Computed values

Q: What does r²SCAN with semicore states give for an O atom (bonded to 3 In at 2.07 to 2.08 Å) in low-density a-InGaZnO4 (ρ = 4.75 g/cm³) (defect-free, quenched sample 5) (remark: such values missed their lab check; a learned potential made the glass)?
A: The ¹⁷O quadrupole coupling constant (C_Q) is 3.61 MHz.

Task: estimate the LAK on r²SCAN geometries result for an O atom (bonded to 4 Zn; 3.87 Å from the defect) at an O vacancy holding two H (charge +2; as one H on metal and a hydroxyl; the missing O was bonded to 2 In and 2 Zn; nearest metals Zn at 1.8 Å, Zn at 2.3 Å, In at 2.5 Å, In at 2.6 Å and Zn at 2.8 Å) in a-In-Zn-O (cation ratio In:Zn = 1:3) (remark: such values missed their lab check; a learned potential made the glass).
Answer: ¹⁷O quadrupole coupling constant (C_Q) -1.78 MHz